Simulation summary

A nearest-neighbor F_O–F_O pair in disilicon dinitride oxide (No. 36) (most stable geometry for each charge state) was studied in r2SCAN meta-GGA (remark: the pair may not be bound; its two charges lie on unlike sites or axes; not checked against measurements), where its transition level ε(0/2−) measured from the VBM equals 3.76 eV, its pressure coefficient of ε(0/-2) − EV equals -8 meV/GPa and its pressure coefficient of the depth of the (0/-2) charge transition level below the conduction band edge equals 74 meV/GPa.